Computed values

Compound; Symmetry; Method; Result
ordered Cs₀.₅K₀.₅F; P4/mmm; r2SCAN; mixing energy relative to CsF and KF in the Fm-3m structure 64.18 meV per atom
ordered Cs₀.₈₇₅K₀.₁₂₅F; Fm-3m; PET-MAD-S 1.6+D3(BJ) (machine-learned potential); "mixing energy relative to CsF and KF in the Fm-3m structure 16.62 meV per atom; VRH Poisson's ratio 0.297; aggregate compressional wave velocity VP 3.062 km/s; polycrystalline transverse sound velocity 1.645 km/s; Debye temperature from elastic constants 185.2 K"